DFT results

SevenNet-l3i5+D3(BJ) (machine-learned potential) gives a silicon substitutional on arsenic (site 6 of 6) in Al7PAs6 in #8 (1 out of 18) a ΔE_sub of 1.75 eV.